Formula	Space group	Case	expt.	Theory	Remark	Result
amorphous InGaZnO4 (cooled at 270 K/ps)	-	Zn atom (neighbours O at 1.93, 2.01 and 2.02 Å; H at 1.65 Å; nearest metal Zn at 2.98 Å; 1.65 Å from the defect) at an O vacancy holding one H (charge +1; as H on metal; the missing O was bonded to 1 In and 2 Zn; nearest metals Zn at 1.8 Å, In at 2.2 Å, Zn at 2.3 Å, In at 2.8 Å and Ga at 3.1 Å)	-	HSE06 ΔSCF on r2SCAN geometries	not checked against measurements; a learned potential made the glass; includes a lasting rearrangement of the glass; without the cell's charged background, about 0.2 eV higher per unit of positive charge	EB(Zn 2p) − ⟨EB(Zn 2p, defect-free film)⟩ 0.27 eV
rhombohedral YOF	R-3m	interstitial tantalum atom	-	DD-RSH-CAM	a lower state may be missing; spin-orbit coupling matters here, and is left out; less sure for a partly filled d or f shell; the host's gap may be too wide; this method missed its lab check	(3+/2+) charge transition level above the VBM 5.04 eV; (3+/2+) charge transition level below the CBM 3.48 eV; (2+/+) charge transition level above the VBM 5.39 eV; (2+/+) charge transition level below the CBM 3.13 eV
the gas-phase dissociative ionization e⁻ + InMe(Me-amd) → In(Me-amd)⁺ + CH3 + 2 e⁻	-	Me-amd: N,N'-dimethylacetamidinato	-	ωB97M-V//ωB97X-D3(BJ)	not checked against measurements	reaction threshold energy from thermochemistry at 0 K 7.94 eV
[SbF3(OH)3]⁻(aq)	-	octahedrally coordinated, singlet spin state	-	B3LYP-D4/C-PCM with no outer waters	-	shortest antimony–fluorine bond length 1.971 angstrom; longest Sb–F bond distance 1.980 angstrom; shortest antimony–hydroxide bond length 1.978 angstrom; largest Sb–O(hydroxido) bond distance 1.984 angstrom
hexagonal Pt2B	P63/mmc	r2SCAN-relaxed structure	-	hybrid DFT (HSE06)	the lattice has imaginary phonons at 295 K in one or more functionals	(ρ₀λ)_a, constant mean free path 8.37 ×10⁻¹⁶ Ω m²; (ρ₀λ)_c, constant mean free path 9.93 ×10⁻¹⁶ Ω m²; ρ×λ figure of merit (constant mean free path, from the isotropic average of the conductivity tensor) 8.83 ×10⁻¹⁶ Ω m²
surface reaction MoO2(NH3)Br(ads) → MoO2(HBr)(NH2)(ads) on Mo/N-terminated β-Mo2N(001)	-	-	-	optB88-vdW//rev-vdW-DF2	this method puts whole depositions too far uphill	ΔE of reaction with adsorbates at infinite separation 1.40 eV
H-covered Si(001)-2×1	-	reaction SnCl4(g) + H* → SnCl3* + HCl(g) (exchange with a surface group; the two bonds swap partners) at a surface Ge atom next to Si, 2.36 nm² cell	-	transition-state theory on rev-vdW-DF2//r2SCAN+rVV10	not checked against measurements; a lower path may exist	log10(k/s⁻¹) from the adsorbed state at 800 °C 8.2; log10(k/s⁻¹) from the adsorbed state at 1000 °C 9.0
Cu2O(100) with 5.6 bridging OH per nm² (a model of copper's native oxide), carrying the product of O-H* + Ru(PhEt)(Et-chd) → O-Ru(PhEt)(Et-chd·H)*	-	reaction Ru(PhEt)(Et-chd·H)* + H2 → RuH(PhEt)* + Et-chd·H2, 1.43 nm² cell	-	r2SCAN+rVV10	not checked against measurements; the gaseous product is hardly bound there; the path was followed in a higher electronic state	final-state energy with products adsorbed, relative to reactants at infinite separation -0.05 eV
OH-terminated m-ZrO2(-111) (4.5 bridging OH nm⁻²)	-	surface Zr atom (bonded to 6 O, and to Cl of the adsorbate; 1.7 Å below the adsorbate-free surface's top heavy atom) beside reacted HCl (split into Cl (on Zr) and H (on O)), at a coverage of 0.75/nm²	-	r2SCAN ΔSCF on r2SCAN+rVV10 geometries	its lab check passed, but had no case like this; other products may be lower; less sure for a transition metal in a compound	zirconium 3d5/2 core-electron binding energy shift (ΔCEBE) from the same level in the substrate 0.12 eV; initial-state contribution to the substrate-referenced zirconium 3d5/2 binding-energy shift 0.09 eV; final-state (screening) contribution to the Zr 3d5/2 binding energy shift from the substrate line 0.03 eV
O(2×2)/Ru(0001) surface with hcp-site O at 1/4 ML coverage	-	surface Ru atom (bonded to O and 9 Ru, and to Cl of the adsorbate; 1.1 Å below the adsorbate-free surface's top heavy atom; one of 4 alike) beside reacted GeCl4 (split into Cl2Ge (on O and Ru) and 2 × Cl (on Ru)), at a coverage of 0.99/nm²	-	PBEsol ΔSCF on r2SCAN+rVV10 geometries	its lab check passed, but had no case like this; other products may be lower	Ru 3d5/2 binding energy (referenced to the Fermi level, calibrated to one measured line) 280.12 eV; ruthenium 3d5/2 core-electron binding energy shift (ΔCEBE) from the same level in the substrate 0.12 eV
SrMg2 Laves phase	-	-	a = 6.439, c = 10.494 Å (MgZn2 type (C14))	DFT (r2SCAN)	-	unit-cell edge length a 6.464 angstrom; unit-cell parameter c 10.418 angstrom
perovskite SrTiO3 with 1 Ba for Sr in 4 formula units	-	(001) film clamped to the lattice of SrVO3, space group Cmm2	-	r2SCAN+rVV10	not checked against measurements; for one orientation of the dopants	strain energy referenced to the fully relaxed, stress-free cell 86.4 meV per formula unit; avg. in-plane stress (tensile +, compressive −) -8.7 GPa; epitaxial strain (biaxial, positive if tensile) -2.70 %
bare W(110)	-	reaction Hf(NMe2)4 → C8H23HfN4* + H* (by C-H scission; Hf(NMe2)4 = tetrakis(dimethylamido)hafnium) at a full inhibitor layer of isopropanol (bound by iPrOH → C3H7O* + ½ H2; 4.0 per nm²), 1.48 nm² cell	-	r2SCAN+rVV10	not checked against measurements	ΔETS (vs. separated reactants) 0.68 eV; activation barrier relative to the adsorbed state 1.42 eV; change in transition-state energy on inhibition, inhibited minus uninhibited, most favourable site on each surface 4.30 eV
the gas-phase dissociative ionization e⁻ + SiCl2(NH2) → SiCl2⁺ + NH2 + 2 e⁻	-	-	-	B2GP-PLYP-D3(BJ)//ωB97X-D3(BJ)	not checked against measurements	reaction threshold energy from thermochemistry at 0 K 12.27 eV
amorphous Ga-Zn mixed oxide with a molar Ga-to-Zn ratio of 2:1	-	Ga atom (bonded to 4 O; 3.12 Å from the defect) at interstitial H (charge -1; as H on metal; nearest metals Zn at 1.7 Å, Zn at 1.8 Å, Zn at 1.9 Å, Ga at 3.1 Å and Ga at 3.5 Å)	-	DFT (r2SCAN)	not checked against measurements; a learned potential made the glass; usually not the lowest form at this charge; includes a lasting rearrangement of the glass; without the cell's charged background, about 0.2 eV higher per unit of positive charge; with the core hole its sign may differ	initial-state chemical shift of the Ga 1s binding energy from its mean in the defect-free film 0.02 eV; defect-induced initial-state shift in the Ga 1s binding energy of the same atom 0.00 eV
otherwise H-passivated Si(001)-2×1 surface	-	reaction SiCl2(g) → SiCl2* (addition to dangling bonds; the Si atom bridges the two sites) at the two atoms of one dimer (bare Si and bare Si), surface cell area 2.36 nm²	-	transition-state theory on HSE06-D3(BJ)//r2SCAN+rVV10	r2SCAN+rVV10 missed its lab check on barriers; a lower path may exist	log10(k/s⁻¹) from the adsorbed state at 400 °C 5.7; log10(k/s⁻¹) from the adsorbed state at 600 °C 7.2; log10(k/s⁻¹) from the adsorbed state at 800 °C 8.1; log10(k/s⁻¹) from the adsorbed state at 1000 °C 8.8
Al(N(CH3)2)2* on Al-terminated RuAl(100)	-	-	-	r2SCAN+rVV10//rev-vdW-DF2	the same calculation in rev-vdW-DF2 missed its lab check	formation energy referenced to solid Al and gas-phase CH4, NH3 and H2 1.97 eV
decomposition of surface-bound CH3CH(CH3)OH to surface-bound CH3CH(CH3)O and hydrogen adatom on Ir(111)	-	-	-	r2SCAN+rVV10//rev-vdW-DF2	not checked against measurements	ΔE of reaction with adsorbates at infinite separation -0.05 eV
CSL Σ3 asymmetric tilt grain boundary (771)/(113), common axis [1-10], in fcc copper	-	-	-	DFT (r2SCAN)	-	r_max of interstitial sites (site centre to nearest nucleus) 1.90 angstrom
amorphous In-Ga-Zn-O (In:Ga:Zn = 5:1:6)	-	Ga atom (neighbours O at 1.81, 1.82 and 1.84 Å; H at 1.67 Å; nearest metal In at 3.12 Å; 1.66 Å from the defect) at an O vacancy holding two H (charge +2; as one H on metal and a hydroxyl; the missing O was bonded to 2 In and 1 Ga; nearest metals Ga at 1.7 Å, In at 2.1 Å, Zn at 3.2 Å, In at 3.3 Å and Zn at 3.4 Å)	-	DFT (r2SCAN)	not checked against measurements; a learned potential made the glass; without the cell's charged background, about 0.2 eV higher per unit of positive charge; with the core hole its sign may differ	initial-state chemical shift of the Ga 1s binding energy from its mean in the defect-free film 0.54 eV; defect-induced initial-state shift in the Ga 1s binding energy of the same atom 0.34 eV
GaAs (F-43m) at a substitutional Si doping level of 6.9×10²⁰ cm⁻³ (As-site dopant fraction x = 3.12%)	-	regularly spaced neutral dopants, constrained to the pristine r2SCAN cell, no SO coupling	-	TASK on r2SCAN geometries	the same calculation in HSE06 missed its lab check	calculated bandgap shift upon doping, measured between the host-like band edges -0.029 eV
monoclinic HfO2	P21/c	vacancy–aluminum complex (Vac_O–Al_Hf), charge -1, on the O site with 4 Hf at 2.14 to 2.25 Å, atom: O with 1 Al at 1.85 Å and 2 Hf at 2.03 to 2.13 Å, 1.9 Å from the defect	-	PBEsol ΔSCF on r2SCAN geometries	such values missed their lab check	O 1s core-level shift relative to the same site in the perfect crystal -0.34 eV; O 1s BE shift referenced to the mean over O sites in the pristine host -0.57 eV
one Cu atom on a free-standing 1H-WSe2 sheet with a WSe3 vacancy complex cut from the top side, three Se neighbours of the missing W being absent	-	-	-	RPBE on r2SCAN+rVV10 geometries	the same calculation in r2SCAN+rVV10 missed its lab check	binding energy at the most stable site, relative to the free atom (positive = bound) 2.90 eV; energy at the top of the pass-through barrier, relative to the atom far from the sheet -2.91 eV; lowest-energy-site energy with respect to an adatom on the pristine monolayer -2.45 eV; energy change from an adatom on the pristine sheet to the transition state for crossing the sheet -2.46 eV
vacancy-compensated Sr-doped Pca2₁ HfO2, Sr on 3.12% of cation sites and vacancies on 1.56% of O sites	-	unstressed, one Hf31SrO63 special quasi-random structure, single-domain, long axis labelled 1, positive 3 along the polarization relative to the fluorite parent phase	-	DFT (PBEsol)	not checked against measurements	piezoelectric coefficient e33 -1.32 C m⁻²; piezoelectric coefficient e31 -1.44 C m⁻²; piezoelectric coefficient e32 -1.48 C m⁻²; piezoelectric coefficient e15 -0.23 C m⁻²; piezoelectric coefficient e24 0.59 C m⁻²